DFT results

formula; symmetry; theory; result
cubic Pa2Ir6B; Fm-3m, no. 225; r2SCAN; "Ir–B nearest-neighbor distance 2.13 angstrom; Pa–Ir nearest-neighbor distance 2.93 angstrom"
hexagonal SrMo6Te6; P-6, no. 174; r2SCAN+rVV10; "Re(ε) at 633 nm 16; imaginary dielectric function ε2(633 nm) 11"
triclinic C8H17ClF2N3O2P; P-1, no. 2; r2SCAN+rVV10; "energy above the ground-state hull 223 meV atom⁻¹; cohesive energy (E_coh) 4.25 eV per atom; ρ_calc 1.53 g/cc"
hexagonal Cu6AlSn; P-6m2, no. 187; r2SCAN; formation energy per atom -0.06 eV per atom
orthorhombic Ta2NbIr3; Imma, no. 74; r2SCAN; "stiffness matrix element C44 147 GPa; stiffness matrix element C55 132 GPa; stiffness matrix element C66 127 GPa"
orthorhombic CaCo2SiC; Cmcm, no. 63; r2SCAN; "zz component of the Ca electric-field-gradient tensor in its principal axis system -1.34 ×10²¹ V/m²; quadrupole asymmetry parameter for calcium 0.23; Ca NQCC (absolute value) 1.32 MHz; highest-frequency Ca NQR line 0.281 MHz; zz component of the Co electric-field-gradient tensor in its principal axis system 5.97 ×10²¹ V/m²; quadrupole asymmetry parameter for cobalt 0.56"
tetragonal Mg4NiZn; I4/mcm, no. 140; r2SCAN; "CIE L* 88; redness (a*) 0.00; b* value -1; CIELAB chroma 1"
tetragonal NaZn2GaSe4; I-42m, no. 121; r2SCAN+rVV10; "energy above the ground-state hull 54 meV atom⁻¹; cohesive energy (E_coh) 3.16 eV per atom; ρ_calc 4.61 g/cc"
cubic Ca2InAl; Fm-3m, no. 225; r2SCAN; "average Bader volume of Ca 15.3 Å^3; average Bader volume of In 40.0 Å^3; average Bader volume of Al 37.2 Å^3"
Sr2LaYS4; P2/m; r2SCAN+rVV10; "average Bader volume of Sr 18.5 Å^3; average Bader volume of La 22.2 Å^3; average Bader volume of Y 16.0 Å^3; average Bader volume of S 30.8 Å^3"
trigonal GaNbF6; P312, no. 149; r2SCAN shifted to the HSE06 gap; "n(0) 1.63; high-frequency relative permittivity 2.66; optical constant n at 589 nm 1.67; optical anisotropy Δn in the long-wavelength limit 0.028; birefringence Δn at 589 nm 0.031; constringence 25"
olivine Li2ZnBr4; -; HSE06; calculated band gap 5.15 eV
C6H9N5O4; P-1; r2SCAN+rVV10; formation energy per atom -0.51 eV per atom
monoclinic Ba3PtBi3; C2/m, no. 12; r2SCAN+rVV10; formation energy per atom -0.95 eV per atom
rhombohedral RbMg2Cd2As3; R-3m, no. 166; r2SCAN+rVV10; "zz component of the Rb electric-field-gradient tensor in its principal axis system -3.23 ×10²¹ V/m²; quadrupole asymmetry parameter for rubidium 0.00; Rb NQCC (absolute value) 10.4 MHz; highest-frequency Rb NQR line 5.21 MHz; zz component of the Mg electric-field-gradient tensor in its principal axis system -1.55 ×10²¹ V/m²; quadrupole asymmetry parameter for magnesium 0.00"
tetragonal AgInAlSe4; I-4, no. 82; r2SCAN+rVV10; total magnetic moment per atom 0.08 μB per atom